DFT results

| formula | space group | theory | volume [Å³/atom] |
|---|---|---|---|
| Mg₅Au₆Zn | Immm | r2SCAN | 17 |
| KNaWS₄ | P2₁/m | r²SCAN+rVV10 | 26 |
| Ba₂FeTeO₆ | I4/mmm | r²SCAN+U | 14 |
| Cs₂Pb₃ | C2/c | r2SCAN | 46 |